Calculated properties

HSE12s gives GeSi₈C [R3m, no. 160] an electronic density of states near the Fermi level (within about 0.2 eV) of 0.022 states/eV per atom.

PBEsol predicts that CdLa₂O₂ [I4/mmm, no. 139] (constrained to the La₂ZnO₂ lattice) has an electronic density of states near the Fermi level (within about 0.2 eV) of 0.585 states/eV per atom.

r2SCAN gives ordered Zr₀.₂₅Ti₀.₇₅C [I4/mmm, no. 139] an electronic density of states near the Fermi level (within about 0.2 eV) of 0.129 states/eV per atom.

r2SCAN-L predicts that Pt₂NbCd [P4/mmm, no. 123] has an electronic density of states near the Fermi level (within about 0.2 eV) of 0.423 states/eV per atom.

vdW-DF-cx predicts that CaMg₃ [I4/mmm, no. 139] has an electronic density of states near the Fermi level (within about 0.2 eV) of 0.614 states/eV per atom.

r2SCAN gives Fe₂RhRuSr₂Si₄ [C222, no. 21] an electronic density of states near the Fermi level (within about 0.2 eV) of 0.601 states/eV per atom.

HSE06 predicts that Rh₅Ti [Cmmm, no. 65] has an electronic density of states near the Fermi level (within about 0.2 eV) of 0.660 states/eV per atom.

WC predicts that VNbWC3 [I4mm] (+1% uniaxial strain along [100]) has an electronic density of states near the Fermi level (within about 0.2 eV) of 0.480 states/eV per atom.

LDA gives Zn₂Au₂Pd [R3̄m, no. 166] (-1% (0001) biaxial strain) an electronic density of states near the Fermi level (within about 0.2 eV) of 0.219 states/eV per atom.

r2SCAN+SOC predicts that ordered PbGe₀.₂₅Sn₀.₇₅ [Cmm2, no. 35] has an electronic density of states near the Fermi level (within about 0.2 eV) of 0.145 states/eV per atom.

HSEsol gives 1T-zirconium ditelluride [P3̄m1, no. 164] (+3% [112̄0] uniaxial strain) an electronic density of states near the Fermi level (within about 0.2 eV) of 0.123 states/eV per atom.

vdW-DF2 gives Cu₄Mo [I4/m, no. 87] an electronic density of states near the Fermi level (within about 0.2 eV) of 1.011 states/eV per atom.

revTPSS gives SnAuCd [F4̄3m, no. 216] (constrained to the AgAuSn lattice) an electronic density of states near the Fermi level (within about 0.2 eV) of 0.290 states/eV per atom and a mean Fermi velocity ⟨vF⟩ of 11.75 10⁵ m/s.

rSCAN predicts that CuMn₂Ge [P4/mmm, no. 123] has an electronic density of states near the Fermi level (within about 0.2 eV) of 0.631 states/eV per atom, a mean Fermi velocity ⟨vF⟩ of 3.672 10⁵ m/s, a spin polarization near EF of -41.07 % and a largest local magnetic moment (spin contribution) of 3.139 Bohr magnetons.

r2SCAN predicts that Au₂TaMg [I4/mmm, no. 139] (constrained to the MgTaIr₂ lattice) has an electronic density of states near the Fermi level (within about 0.2 eV) of 0.479 states/eV per atom, a mean Fermi velocity ⟨vF⟩ of 5.541 10⁵ m/s, a direction-averaged ωp of 5.353 eV, an unscreened plasma energy in the basal plane of 5.670 eV, a Drude plasma energy ħω_p along the c axis of 4.656 eV and an orientationally averaged ρλ figure of merit of 10.70 10⁻¹⁶ Ω m².

HLE17 gives V₂Hf₃CN₄ [P3m1, no. 156] (constrained to the Nb₃V₂CN₄ lattice) an electronic density of states near the Fermi level (within about 0.2 eV) of 0.331 states/eV per atom and a spin polarization near EF of 12.06 %.